DFT results

Calculations on Zr₂Pd₂SnGe (space group Pm, No. 6) with r²SCAN yield a mean Bader basin volume (Zr) of 15.1 Å³, a mean Bader basin volume (Pd) of 22.4 Å³, a mean Bader basin volume (Sn) of 24.9 Å³ and a mean Bader basin volume (Ge) of 22.2 Å³.
With r²SCAN, we obtain for Sr₂Cu₄AuSb₃ (space group P4̄m2, No. 115) a mean Bader basin volume (Sr) of 19.1 Å³, a mean Bader basin volume (Cu) of 16.1 Å³, a mean Bader basin volume (Au) of 25.2 Å³ and a mean Bader basin volume (Sb) of 29.2 Å³.
With r²SCAN, we obtain for TlAuNpS₃ (space group Cmcm, No. 63) a mean Bader basin volume (Tl) of 29.4 Å³, a mean Bader basin volume (Au) of 23.7 Å³, a mean Bader basin volume (Np) of 19.1 Å³ and a mean Bader basin volume (S) of 27.0 Å³.
With r²SCAN, we obtain for Ca₂Ag₃InGa₄ (space group P4̄m2, No. 115) a mean Bader basin volume (Ca) of 15.1 Å³, a mean Bader basin volume (Ag) of 24.4 Å³, a mean Bader basin volume (In) of 23.5 Å³ and a mean Bader basin volume (Ga) of 21.0 Å³.
Calculations on SrLa2F8 (space group Cm) with r²SCAN yield a mean Bader basin volume (Sr) of 17.3 Å³, a mean Bader basin volume (La) of 17.6 Å³ and a mean Bader basin volume (F) of 14.6 Å³.
Calculations on Mg₃RhIn₄ (space group I4/mmm, No. 139) with r²SCAN yield a mean Bader basin volume (Mg) of 7.2 Å³, a mean Bader basin volume (Rh) of 24.1 Å³ and a mean Bader basin volume (In) of 29.2 Å³.
Calculations on Na₃CeF₈ (space group Pm3̄m, No. 221) with r²SCAN yield a mean Bader basin volume (Na) of 8.0 Å³, a mean Bader basin volume (Ce) of 14.7 Å³ and a mean Bader basin volume (F) of 15.1 Å³.
With r2SCAN+rVV10, we obtain for Th₆Sb₃AsP₂ (space group C2/m, No. 12) a mean Bader basin volume (Th) of 24.3 Å³, a mean Bader basin volume (Sb) of 37.5 Å³, a mean Bader basin volume (As) of 30.0 Å³ and a mean Bader basin volume (P) of 28.1 Å³.
With r2SCAN+U, we obtain for PbMnCr₂O₈ (space group C2/m, No. 12) a mean Bader basin volume (Pb) of 21.5 Å³, a mean Bader basin volume (Mn) of 9.2 Å³, a mean Bader basin volume (Cr) of 7.3 Å³ and a mean Bader basin volume (O) of 16.1 Å³.
Calculations on AgAu₁₂In₆ (space group P1̄, No. 2) with r²SCAN yield a mean Bader basin volume (Ag) of 15.3 Å³, a mean Bader basin volume (Au) of 21.2 Å³ and a mean Bader basin volume (In) of 18.3 Å³.
Calculations on Fe14GaAl (space group Cmmm) with r²SCAN yield a mean Bader basin volume (Fe) of 12.2 Å³, a mean Bader basin volume (Ga) of 13.2 Å³ and a mean Bader basin volume (Al) of 7.6 Å³.
With r2SCAN+U, we obtain for Li₄Cr₂(HPO₄)₃(PO₄) (space group P1, No. 1) a mean Bader basin volume (Li) of 3.1 Å³, a mean Bader basin volume (Cr) of 9.1 Å³, a mean Bader basin volume (H) of 1.4 Å³, a mean Bader basin volume (P) of 2.8 Å³ and a mean Bader basin volume (O) of 15.4 Å³.
With r2SCAN+rVV10, we obtain for C₃H₁₀HgI₃N (space group P2₁/c, No. 14) a mean Bader basin volume (N) of 8.7 Å³, a mean Bader basin volume (H) of 6.4 Å³, a mean Bader basin volume (Hg) of 27.3 Å³, a mean Bader basin volume (C) of 9.7 Å³ and a mean Bader basin volume (I) of 51.0 Å³.
Calculations on Sc3IrB7 (space group Cmcm) with r²SCAN yield a mean Bader basin volume (Sc) of 9.9 Å³, a mean Bader basin volume (Ir) of 15.4 Å³ and a mean Bader basin volume (B) of 9.6 Å³.
With r2SCAN+rVV10, we obtain for Rb2US2Cl4 (space group C2/m) a mean Bader basin volume (Rb) of 27.7 Å³, a mean Bader basin volume (U) of 17.0 Å³, a mean Bader basin volume (S) of 32.2 Å³ and a mean Bader basin volume (Cl) of 30.4 Å³.
Calculations on Ba₂InSbTe₅ (space group Pnma, No. 62) with r2SCAN+rVV10 yield a mean Bader basin volume (Ba) of 28.6 Å³, a mean Bader basin volume (In) of 23.4 Å³, a mean Bader basin volume (Sb) of 26.4 Å³ and a mean Bader basin volume (Te) of 43.7 Å³.
Calculations on K₅Pb₂₄ (space group I4̄3m, No. 217) with r²SCAN yield a mean Bader basin volume (K) of 22.8 Å³ and a mean Bader basin volume (Pb) of 35.5 Å³.
With r²SCAN, we obtain for Ba₂CePaO₆ (space group Fm3̄m, No. 225) a mean Bader basin volume (Ba) of 26.3 Å³, a mean Bader basin volume (Ce) of 16.9 Å³, a mean Bader basin volume (Pa) of 15.2 Å³ and a mean Bader basin volume (O) of 16.1 Å³.
Calculations on Sr2CaAlO4F (space group Fmmm) with r²SCAN yield a mean Bader basin volume (Sr) of 15.6 Å³, a mean Bader basin volume (Ca) of 11.5 Å³, a mean Bader basin volume (Al) of 3.5 Å³, a mean Bader basin volume (O) of 15.4 Å³ and a mean Bader basin volume (F) of 12.5 Å³.
Calculations on Ba₈InGa₂ (space group Imm2, No. 44) with r²SCAN yield a mean Bader basin volume (Ba) of 38.8 Å³, a mean Bader basin volume (In) of 61.8 Å³ and a mean Bader basin volume (Ga) of 58.1 Å³.
Calculations on EuPt2As2 (space group P4/nmm) with r²SCAN yield a mean Bader basin volume (Eu) of 18.9 Å³, a mean Bader basin volume (Pt) of 21.7 Å³ and a mean Bader basin volume (As) of 17.7 Å³.
Calculations on TmCo₅P₃ (space group Pnma, No. 62) with r²SCAN yield a mean Bader basin volume (Tm) of 12.9 Å³, a mean Bader basin volume (Co) of 10.4 Å³ and a mean Bader basin volume (P) of 13.9 Å³.
With r2SCAN+U, we obtain for SrCuMgF6 (space group C2/c) a mean Bader basin volume (Sr) of 17.6 Å³, a mean Bader basin volume (Cu) of 8.8 Å³, a mean Bader basin volume (Mg) of 4.4 Å³ and a mean Bader basin volume (F) of 15.6 Å³.
Calculations on Rb₂PbNpBr₈ (space group P2/m, No. 10) with r2SCAN+U yield a mean Bader basin volume (Rb) of 29.8 Å³, a mean Bader basin volume (Pb) of 26.8 Å³, a mean Bader basin volume (Np) of 19.8 Å³ and a mean Bader basin volume (Br) of 43.9 Å³.
With r²SCAN, we obtain for La₄CoBi (space group C2/m, No. 12) a mean Bader basin volume (La) of 29.4 Å³, a mean Bader basin volume (Co) of 21.6 Å³ and a mean Bader basin volume (Bi) of 46.3 Å³.
Calculations on ZrTaVO₆ (space group P4₂nm, No. 102) with r2SCAN+U yield a mean Bader basin volume (Zr) of 10.0 Å³, a mean Bader basin volume (Ta) of 9.0 Å³, a mean Bader basin volume (V) of 8.1 Å³ and a mean Bader basin volume (O) of 13.0 Å³.
Calculations on RbBaCrCl₆ (space group P3̄1c, No. 163) with r2SCAN+U+rVV10 yield a mean Bader basin volume (Rb) of 28.3 Å³, a mean Bader basin volume (Ba) of 29.0 Å³, a mean Bader basin volume (Cr) of 9.2 Å³ and a mean Bader basin volume (Cl) of 33.9 Å³.
Calculations on Ni₉Ga₂Sn (space group P4/mmm, No. 123) with r²SCAN yield a mean Bader basin volume (Ni) of 11.4 Å³, a mean Bader basin volume (Ga) of 11.1 Å³ and a mean Bader basin volume (Sn) of 14.5 Å³.
Calculations on FrBiTe2 (space group R-3m) with r2SCAN+rVV10 yield a mean Bader basin volume (Fr) of 44.9 Å³, a mean Bader basin volume (Bi) of 27.1 Å³ and a mean Bader basin volume (Te) of 46.5 Å³.
Calculations on AcPdSi₃ (space group I4mm, No. 107) with r²SCAN yield a mean Bader basin volume (Ac) of 23.2 Å³, a mean Bader basin volume (Pd) of 20.6 Å³ and a mean Bader basin volume (Si) of 17.6 Å³.
Calculations on Ti₂PtGa (space group P4/mmm, No. 123) with r²SCAN yield a mean Bader basin volume (Ti) of 10.8 Å³, a mean Bader basin volume (Pt) of 23.4 Å³ and a mean Bader basin volume (Ga) of 18.3 Å³.
Calculations on Ba2AgNpSe5 (space group Cmc21) with r2SCAN+rVV10 yield a mean Bader basin volume (Ag) of 21.7 Å³, a mean Bader basin volume (Ba) of 27.0 Å³, a mean Bader basin volume (Np) of 20.0 Å³ and a mean Bader basin volume (Se) of 33.1 Å³.